In₅NbZr₆ (Cmmm) by DFT (r2SCAN) -> number of electrons in occupied 5p states per In atom 2.3, occupied In 5p band centre relative to E_F -2.53 eV
Pu₇GeCl₁₂ (R3̄) by r2SCAN+U -> volume 33 Å3/atom